DFT results

When a neutral As monovacancy (V_As) in cadmium silicon arsenide [P-4m2] (32 atoms/cell) is calculated with HSE06, the density of states within about 0.4 eV of the Fermi energy is 0.153 states/eV per atom.

When a neutral Sr monovacancy (V_Sr) in SrCaIr2Si2 [P4mm] (24 atoms/cell) is calculated with OFR2, the density of states within about 0.4 eV of the Fermi energy is 0.479 states/eV per atom.

We ran HSE06 on Ca-site Y (Y_Ca) in CaCu2Zn3 [P6/mmm] (1 of 6 replaced) and found that its density of states within about 0.4 eV of the Fermi energy is 0.380 states/eV per atom.

When Ca2Ru3O8 [C2/m] is calculated with r²SCAN, the density of states within about 0.4 eV of the Fermi energy is 0.341 states/eV per atom, the DOS spin polarization near EF is -59.78 % and the maximum local spin moment is 1.282 μB.

When Cr-site Ti (Ti_Cr) (next to 8 Cr) in V3Cr4 [R-3] (1 of 16 replaced) is calculated with LDA, the density of states within about 0.4 eV of the Fermi energy is 1.026 states/eV per atom.

We ran PBEsol on Co-site Mn (Mn_Co) in U2Co2Al [P4/mbm] (1 of 12 replaced) and found that its density of states within about 0.4 eV of the Fermi energy is 1.844 states/eV per atom.

We ran PBEsol on a neutral Co monovacancy (V_Co) in HfCoAl5 [P4/mmm] (28 atoms/cell) and found that its density of states within about 0.4 eV of the Fermi energy is 0.376 states/eV per atom.

We ran r²SCAN on a neutral In antisite on the La site (In_La) (18-fold site) in La3Au8In3 [C2/m] (28 atoms/cell) and found that its density of states within about 0.4 eV of the Fermi energy is 0.457 states/eV per atom.